Simulation summary

O vacancy in the vicinity of the a-InGaZn4O7/a-HfO2 interface, mixed Ga/Hf/Zn coordination (1/1/1), 0.6 Å inside a-InGaZn4O7 from interface 1 | TASK (remark: one site in one model; a metastable level in HSE06; the glass itself may hold the carrier; not converged with the cell's size; the same calculation in HSE06 missed its lab check) | trap energy ET − EV for the +1/0 transition, with respect to the a-InGaZn4O7 valence band: 1.59 eV